## CsKH2F4 (I422)
DFT-r2SCAN results
remark: doubtful: the cell and its end members may not have kept one structure
energy relative to the composition-weighted average of KHF2 and CsHF2 in their I4/mcm forms: 31.10 meV atom⁻¹